DFT results

rev-vdW-DF2//r2SCAN+rVV10 run on Si3N4 (amorphous, surface F: 4.3 nm⁻², surface NH: 4.3 nm⁻²), etch step (*N)SiF3 + COF2(g) → *N(COF) + SiF4(g) (COF2 breaking the last Si-N back bond; once the site has reacted with 2 HF), Si site with initial Si-F bond lengths of 1.57, 1.58 and 1.58 Å and Si-N of 1.67 Å, cleavage of the 1.67 Å bond, 1.16 nm² surface cell (remark: not checked against measurements; one patch of a glass that a learned potential made; one site of one small amorphous model; the surface is metastable, as it has a lower form) finished: pre-reaction adsorption energy (negative = favorable) = -0.42 eV, energy of the separated products relative to the separated reactants for the best site found = -1.00 eV
HSE06-D3(BJ)//r2SCAN+rVV10 run on otherwise H-passivated Si(001)-2×1 surface with rebonded SB steps, reaction Si3H8(g) → Si2H5* + SiH3* (dissociative adsorption) at the two atoms of the upper terrace's last dimer (bare Si and bare Si), A = 4.73 nm² per surface cell (remark: not checked against measurements) finished: adsorption energy prior to reaction, negative for binding = -0.70 eV, reaction energy with the separated reactants as the zero of energy, to the product = -2.86 eV